First-principles data

r2SCAN run on monoclinic Gd2Mn2Ni5Cu3 (P2/m, No. 10) finished: total magnetic moment per atom = 0.48 Bohr magnetons per atom